Calculations on Bi2Te2Se (space group R-3m) (-4.5% biaxial strain in the (0001) plane, other dimensions held) with SevenNet-0+D3(BJ) (machine-learned potential) yield a lowest optical phonon at the zone centre (negative if imaginary) of 45.71 cm⁻¹.